{"compound": "CaRuGa2", "space_group": "Pnma", "system": "(100) facet, 3.7 Å slab", "method": "r2SCAN+SOC", "density of electronic states g(E) within roughly 0.2 eV on either side of the Fermi level [states/eV per atom]": 0.755}
{"compound": "Ga4As3Sb", "space_group": "I-42m", "system": "neutral missing Ga atom (VGa), 40 atoms per supercell, pure elements as reference", "method": "r2SCAN+D4", "formation energy [eV]": 3.21}
{"compound": "In2Ge2O7", "space_group": "Fd-3m", "system": "P substituting for Ge, 1 in 8", "method": "WC", "calculated largest Eg near the Fermi energy [eV]": 1.105, "calculated HOMO-LUMO gap [eV]": 0.000, "measured": "undoped In2Ge2O7 (C2/m): band gap 4.43 eV"}
{"compound": "MgSiPAs", "space_group": "I212121", "method": "PBEsol", "formation enthalpy [eV per atom]": -0.35}